{"compound": "cubic Al4 Bi3 La1 O12", "space_group": "Im-3m, No. 229", "method": "GGA-PBEsol", "remark": "doubtful: the cell and its end members may not have kept one structure", "enthalpy of mixing ΔH_mix from the Pm-3m end members LaAlO3 and BiAlO3 [meV atom⁻¹]": -2.457}
{"compound": "rhombohedral cadmium tin arsenide (CdSnAs2)", "space_group": "R-3m, No. 166", "system": "(11-20) facet, thickness t = 6.0 Å", "method": "rSCAN", "WF [eV]": 4.65}
{"compound": "monoclinic ordered PdSi0.25Ge0.75", "space_group": "P21/m, No. 11", "method": "optB86b-vdW", "density of electronic states g(E) within roughly 0.4 eV on either side of the Fermi level [states/eV per atom]": 0.275}
{"compound": "monoclinic Mg2 N6 Si3 Zn1", "space_group": "Cm, No. 8", "method": "PET-OMat-S+D3(BJ) (machine-learned potential)", "bulk modulus K [GPa]": 161}